Simulation summary

a Ge dangling bond (backed by two Si and one Ge) with added Cl near the interface of SiO2 on relaxed Si0.5Ge0.5(001), 0.5 Å into the Si0.5Ge0.5 from interface 2; HSE06 (remark: one site in one model; the site was built around H, so may be tight; a lower structure may be missing; not checked against measurements); energy change upon passivation, with atoms supplied by or released as Cl2 molecules and the Fermi energy at the center of the Si0.5Ge0.5 bandgap (negative when exothermic) -1.62 eV; energy of passivation by HCl with release of 1/2 H2 (exothermic if negative), Fermi level at mid-gap of Si0.5Ge0.5 -0.64 eV
molybdenum monocarbide(0001) slab [P-6m2], WC prototype, 16.9 Å slab, stepped termination, a = 5.82 Å, b = 5.82 Å, γ = 60°, on one of the two slab faces, Mo atom lying 1.27 Å below the outermost atom; r2SCAN; partial charge from Bader analysis 1.03 e; shortest Mo-C interatomic distance 2.114 angstrom
dissociation of adsorbed IrH(PF3)4 into adsorbed Ir(PF3)4 and H on O-precovered Ir(111) (5.0 O atoms per nm²), A = 1.61 nm²; harmonic transition-state theory on optB88-vdW//rev-vdW-DF2 (remark: the same calculation in rev-vdW-DF2 missed its lab check on clean surfaces' barriers; the saddle is mainly another motion than the bond's breaking); log10(k1/s⁻¹), forward step, T = 200 °C 6.3; log10(k1/s⁻¹), forward step, T = 300 °C 7.2; log10(k1/s⁻¹), forward step, T = 400 °C 7.8
an adlayer of NH on Al/Cu-terminated η2-CuAl(001) (axes b < c < a), 1.23 nm² cell; r2SCAN+rVV10//rev-vdW-DF2 (remark: not checked against measurements; the surface itself rearranges); adsorbate formation energy averaged over the layer, 8.1 nm⁻², with chemical potentials set by NH3(g) and H2(g) -0.72 eV; adsorbate formation energy averaged over the layer, 9.7 nm⁻², with chemical potentials set by NH3(g) and H2(g) -0.69 eV
pristine Cu(100), ordered monolayer of the phosphonic acid C11H23O3P (R-PO(OH)2 → RPO3H* + ½ H2, R = undec-10-enyl), molecular coverage 4.51 nm⁻², 2 per periodic cell; BEEF-vdW on rev-vdW-DF2 geometries (remark: this kind of calculation missed its lab check; such changes were mostly too negative); work function difference (coated minus uncoated) -0.41 eV
fluorinated (-111) facet of m-HfO2 carrying 18.3 F per square nanometre, reaction Hf* + F* + H2O(g) → Hf(OH)* + HF(g) at a top Hf atom (originally bonded to 6 F; already out on the surface, 6.3 Å from its lattice site), 1.31 nm² supercell with the surface rebuilt; ωB97M-V//r2SCAN+rVV10 (remark: not checked against measurements; the surface has many rebuilt forms, and lower ones may exist; the surface is metastable, as it has a lower form); ΔE_uptake of the ligand 0.34 eV
chlorine-terminated m-HfO2(-111) with a Cl surface density of 9.2 nm⁻², reaction Hf(CF3COO)2* + 2 Cl* → Hf vacancy + HfCl2(CF3COO)2(g) at a top Hf atom (originally bonded to 4 O and 3 Cl), cell area 1.31 nm²; ωB97M-V//r2SCAN+rVV10 (remark: not checked against measurements; includes the strain of a crowded layer; may include a rearrangement of the surface); desorption energy of the volatile etch product 3.04 eV
gas-phase abstraction Cu(hfac)(cod) + H → Cu(cyclo[CH2CH2CHCHCH2CHCHCH])(hfac) + H2, cod: 1,5-cyclooctadiene, hfac: hexafluoroacetylacetonate; ωB97X-D3(BJ); entropy of the doublet transition state relative to the separated reactants at 298 K and 1 bar -94.6 J/(mol K); zero-point vibrational energy contribution to the enthalpy of activation from separated reactants along the doublet path -6.9 kJ/mol
gaseous ZnMe(hfac), name: (hexafluoroacetylacetonato)(methyl)zinc; G0W0@ωB97X-D3(BJ)//ωB97X-D3(BJ) (remark: not checked against measurements); vertical ionization energy from occupied level 20 (counted from the HOMO, degenerate levels as one) 18.9 eV; vertical ionization energy from occupied level 21 (counted from the HOMO, degenerate levels as one) 19.0 eV; vertical ionization energy from occupied level 22 (counted from the HOMO, degenerate levels as one) 20.7 eV; vertical ionization energy from occupied level 23 (counted from the HOMO, degenerate levels as one) 21.3 eV; vertical ionization energy from occupied level 24 (counted from the HOMO, degenerate levels as one) 22.0 eV; vertical ionization energy from occupied level 25 (counted from the HOMO, degenerate levels as one) 22.4 eV
bare β-Si3N4 (0001) surface, C atom (bonded to 2 H, C and Ga; one of 2 alike) of intact adsorbed GaEt3, at a coverage of 0.67/nm²; PBEsol ΔSCF on r2SCAN+rVV10 geometries (remark: its lab check passed, but had no case like this; the surface is metastable, as it has a lower form; partly dissociated, with a bond stretched by over 18%; at best metastable, as a reacted form is lower); binding energy Eb of the carbon 1s level with respect to the vacuum level of the surface without adsorbates (calibrated to one measured line) 289.94 eV
hydroxylated hexagonal La2O3(0001) surface at a coverage of 10.0 OH nm⁻², Cl atom (in CH3AlCl; bonded to Al, and to La of the surface; accepting 2 H bonds from O) of the adsorbed product of the step O-H* + AlMe2Cl → O-AlMeCl* + CH4, at a coverage of 0.83/nm²; HSE06 ΔSCF on r2SCAN+rVV10 geometries (remark: not checked against measurements; one of several forms of this termination; the surface is metastable, as it has a lower form; the product may have lower forms; a little less sure, as it converged slowly); ΔEB(Cl 2p3/2) relative to gaseous Me2AlCl, Cl bonded to Al -2.37 eV
F-terminated diamond(100)-(2×1) with one F per dimer atom, etch step (*C)2(*CF)CF + F(g) → (*C)2CF2 + *CF• (F• breaking the C-C dimer bond), cell area 1.01 nm²; rev-vdW-DF2//r2SCAN+rVV10 (remark: r2SCAN+rVV10 missed its lab check on barriers; semilocal DFT tends to lower or remove radicals' barriers); ΔE‡ relative to the adsorbed state 2.16 eV; transition state energy with respect to the separated reactants 2.00 eV; reverse activation energy 0.83 eV